Computed values

[HSE06 on r2SCAN geometries] amorphous InGaZnO4 (cooled at 270 K/ps), O atom (bonded to 1 In, 1 Ga and 1 Zn; 2.77 Å from the defect) at an O vacancy holding one H (charge +1; as H on metal; the missing O was bonded to 1 In, 1 Ga and 2 Zn; nearest metals Ga at 1.9 Å, Zn at 2.0 Å, In at 2.1 Å, Zn at 2.6 Å and Ga at 3.5 Å) (remark: such values missed their lab check; a learned potential made the glass; the sign means little, as η is near 1): quadrupole coupling C_Q of ¹⁷O = 4.81 MHz